Calculated properties

| Crystal | System | Functional | Remark | Shortest distance from Ru to the nearest Ru [Å] | Shortest distance from Ru to the nearest Mo [Å] | Shortest distance from Ru to the nearest N [Å] | Shortest distance from Mo to the nearest Mo [Å] | Shortest distance from Mo to the nearest N [Å] | Shortest distance from N to the nearest N [Å] |
|---|---|---|---|---|---|---|---|---|---|
| amorphous Ru₂₄Mo₃₆N₄₀ (a-Ru₂₄Mo₃₆N₄₀) | melt-quenched | DFT (PBEsol) | a learned potential made the glass | 2.48 | 2.39 | 1.91 | 2.52 | 1.87 | 2.39 |